DFT results

Calculations on La3MgCu3 (space group #63) with r²SCAN yield an atomic volume of 24.2 Å³/atom.

With r²SCAN, we obtain for HoCuGe (space group P63mc) an E_form of -0.77 eV per atom.

Calculations on Ag3In2 (space group P-3m1) with r²SCAN yield a net spin moment of 0.00 Bohr magnetons per atom.

With HSE06, we obtain for TbTiTaO6 (space group #33) (remark: 4f moments left out) a net spin moment of 0.00 Bohr magnetons per atom.